First-principles data

α-quartz silicon dioxide, H-O pair (H_i–O_i), charge +1, atom: Si with 4 O at 1.58 to 1.76 Å, 2.5 Å from the defect by r2SCAN meta-GGA → Bader charge of Si (ground state) 3.22 e, change in the Bader charge of Si (from the perfect crystal) -0.01 e
wurtzite GaN with 6.25% Zn and 2.08% Mo on the cation sublattice, fully relaxed, single Ga44Zn3MoN48 SQS, single domain by DFT-LDA (remark: not checked against measurements) → piezoelectric constant e33 0.83 C/m², piezoelectric constant e31 -0.48 C/m², piezoelectric constant e15 -0.30 C/m², piezoelectric constant e31,f of a clamped film -0.70 C/m²
the reaction Ru(C2H5)* → Ru(C2H4)* + H* on Ru(10-15) by rev-vdW-DF2 (remark: this method missed its lab check; the barrier may be too low, as DFT didn't follow the whole path) → activation barrier from the adsorbed reactant 0.23 eV
Mn solute at the Σ7(321)[-111] STGB of fcc Ir, area per solute atom of 0.83 nm² by r2SCAN meta-GGA (remark: not checked against measurements) → free-surface segregation energy from a substitutional site in bulk Ir (negative if bound) (solute at its most stable site on either fracture surface) -0.93 eV